Computed values

orthorhombic Mg6As (space group Pmm2, No. 25) by r2SCAN meta-GGA => net magnetic moment 0.00 μB per atom